DFT results

compound	symmetry	system	functional	remark	result
RuNi3Si4	R3	neutral Ni-on-Ru antisite, 32-atom cell, from the pure elements	DFT-PBEsol	-	defect formation energy 0.9 eV
ordered Ga0.5Al0.5As	P-3m1	Si(Ga) defect, 1/9 substitution	r2SCAN+SOC	doubtful: it includes the strain energy of another functional's geometry	substitution energy 0.6 eV
CoAgCu	P2/m	-	SOGGA11	-	net magnetic moment μ 0.5 μ_B/atom
Sc5Sb4S	Immm	-	MACE-MPA-0 (machine-learned potential)	-	Θ_D (elastic) 324.1 K
rhenium triiodide (ReI3)	P21/m	W(Re) defect (7-fold site), 1/6 substitution	LC-ωPBE	-	total spin moment m_s of the cell 1 μB
Ta2Ru	P-3m1	Hf(Ta) defect (next to 5 Ru and 3 Ta), 1/24 substitution	MACE-MPA-0 (machine-learned potential)	-	substitution energy -0.2 eV
Co2Ag2Cu	C2/m	-	optPBE-vdW	-	net magnetic moment μ 0.6 μ_B/atom
Pd8ZnIn2	-	(110) thin film, around 12 Å in thickness, indices relative to the ordered structure's axes	DFT-PBEsol	-	near-Fermi-level density of states (DOS, window half-width ≈ 0.2 eV) 0.459 states/eV per atom
Ca4Bi3SbSe8F4	I4mm	-	r2SCAN+D3(BJ)	-	formation enthalpy -1.9 eV/atom
Sc6Ru5Ag(001) slab	Immm	13.5 Å thin film	DFT-PBEsol	-	near-Fermi-level density of states (DOS, window half-width ≈ 0.2 eV) 0.710 states/eV per atom
ordered In0.6Ga0.4P0.2Sb0.8	R3m	-	MACE-MPA-0 (machine-learned potential)	-	volume per atom 32 Å³/atom
Ru2CuO6	P42/mnm	-	vdW-DF	doubtful: it includes the strain energy of another functional's geometry	formation enthalpy -1.0 eV/atom